DFT results

With HSE06 on r2SCAN geometries, we obtain for an O atom (bonded to 2 In, 1 Ga and 1 Zn; 2.84 Å from the defect) at an O vacancy holding two H (charge 0; as two H on metals; the missing O was bonded to 2 Ga and 1 Zn; nearest metals Ga at 1.9 Å, Zn at 2.1 Å, Ga at 2.2 Å, In at 3.4 Å and Ga at 3.7 Å) in InGaZnO4 in a low-density amorphous state at 5.24 g/cm³ (remark: such values missed their lab check; a learned potential made the glass) a quadrupole coupling C_Q of ¹⁷O of -1.85 MHz.